First-principles data

## low-density amorphous structure of InGaZnO4 at 5.24 grams per cubic centimetre, O atom (bonded to 2 In and 1 Ga; 2.85 Å from the defect) at an O vacancy holding one H (charge +1; as H on metal; the missing O was bonded to 2 In and 1 Ga; nearest metals Ga at 1.8 Å, In at 2.3 Å, In at 2.4 Å, Ga at 3.3 Å and In at 3.4 Å)
LAK on r2SCAN geometries results
remark: such values missed their lab check; a learned potential made the glass
C_Q(¹⁷O): 4.54 MHz